## Pd₂AuCu₃ (space group P4/mmm)
LDA results
average DOS within approximately ±0.4 eV of the Fermi level: 0.380 states/eV per atom

## Rh₁₅IrPt₂₀ (space group Cm)
r2SCAN-L results
average DOS within approximately ±0.4 eV of the Fermi level: 1.582 states/eV per atom

## Pt₃Pd₅ (space group R3̄m), neutral Pt on the Pd site (PtPd) (site 1 of 3), periodic cell with 32 atoms
r2SCAN+SOC results
average DOS within approximately ±0.4 eV of the Fermi level: 1.474 states/eV per atom

## Mn₂CoGa (space group F4̄3m), Ti replacing Co (TiCo), 12.5% Ti-doped
BEEF-vdW results
remark: doubtful
average DOS within approximately ±0.4 eV of the Fermi level: 0.898 states/eV per atom
spin polarization near the Fermi level: -25.73 %
cell spin magnetic moment: 57.58 μ_B
largest local spin magnetic moment μ_spin: 3.296 μ_B

## Mg₂In₉Bi (space group P4/mmm)
r2SCAN results
average DOS within approximately ±0.4 eV of the Fermi level: 0.417 states/eV per atom

## Sc₈Ge₃BiTe₄ (space group R3̄m), neutral Te vacancy (VTe) (site 2 of 2), periodic cell with 32 atoms
r2SCAN results
average DOS within approximately ±0.4 eV of the Fermi level: 0.364 states/eV per atom

## Zr₄Ta₂C₅ (space group C2/m), S replacing C (SC) (site 2 of 3), 1-in-15 replacement
HSE06 results
average DOS within approximately ±0.4 eV of the Fermi level: 0.240 states/eV per atom

## Heusler ScPd₂Al, Si replacing Al (SiAl), 1-in-8 replacement
r2SCAN results
average DOS within approximately ±0.4 eV of the Fermi level: 0.468 states/eV per atom

## CaAuBi (space group R-3m)
BLYP results
average DOS within approximately ±0.4 eV of the Fermi level: 0.177 states/eV per atom

## Y₃AlN (space group Pm3̄m), Ga replacing Al (GaAl), 1-in-7 replacement
PBEsol results
average DOS within approximately ±0.4 eV of the Fermi level: 0.379 states/eV per atom

## Ti₃Nb₂Al₂C₃ (space group R3̄m), neutral N interstitial (Nᵢ), periodic cell with 40 atoms
HSE06 results
average DOS within approximately ±0.4 eV of the Fermi level: 0.289 states/eV per atom

## HfTi₃Si₄ (space group Pmc2₁), neutral Si vacancy (VSi) (next to 2 Hf, 2 Si and 5 Ti), periodic cell with 32 atoms
PBEsol results
average DOS within approximately ±0.4 eV of the Fermi level: 0.528 states/eV per atom

## La₈P₃Se₅ (space group R3̄m), neutral P on the Se site (PSe) (site 3 of 3), periodic cell with 32 atoms
r2SCAN results
average DOS within approximately ±0.4 eV of the Fermi level: 0.407 states/eV per atom

## Mg2Sc2Pd5Pt7 (space group I-42m)
HSEsol results
average DOS within approximately ±0.4 eV of the Fermi level: 0.624 states/eV per atom
alloy formation enthalpy from the P4/mmm parent compounds MgScPd₆ and MgScPt₆: 8.097 meV per atom

## Au₄CuSn₃ (space group P6̄m2)
PBEsol results
average DOS within approximately ±0.4 eV of the Fermi level: 0.389 states/eV per atom

## TiTa₂C₂ (space group C2/c), B replacing C (BC), 1-in-12 replacement
r2SCAN+D3(BJ)-ATM results
average DOS within approximately ±0.4 eV of the Fermi level: 0.475 states/eV per atom

## CoPt₆In (space group Pmmm)
r2SCAN results
average DOS within approximately ±0.4 eV of the Fermi level: 0.750 states/eV per atom
largest local spin magnetic moment μ_spin: 2.381 μ_B

## Nb₃Au (space group Pm3̄n), Pb replacing Nb (PbNb), 1-in-24 replacement
HSE06 results
average DOS within approximately ±0.4 eV of the Fermi level: 0.851 states/eV per atom

## TiVNi₂Si₂Ge₂ (space group Fmmm)
LDA results
average DOS within approximately ±0.4 eV of the Fermi level: 0.641 states/eV per atom

## Sc₁₀TaGe₅ (space group Amm2), middle pair
mBEEF results
average DOS within approximately ±0.4 eV of the Fermi level: 0.757 states/eV per atom

## Mn₇Fe (space group Fm3̄m)
PBEsol results
average DOS within approximately ±0.4 eV of the Fermi level: 1.395 states/eV per atom
spin polarization near the Fermi level: -5.69 %
largest local spin magnetic moment μ_spin: 1.251 μ_B

## GeSi₄C (space group Imm2)
rev-vdW-DF2 results
average DOS within approximately ±0.4 eV of the Fermi level: 0.032 states/eV per atom

## Sc4InN3 (space group P63/mmc), V substituting for Sc (3-fold site), 1 in 24
PBEsol results
average DOS within approximately ±0.4 eV of the Fermi level: 0.288 states/eV per atom

## HfTi₂B₄ (space group Immm), vanadium replacing Ti, 1-in-10 replacement
r2SCAN+SOC results
average DOS within approximately ±0.4 eV of the Fermi level: 0.301 states/eV per atom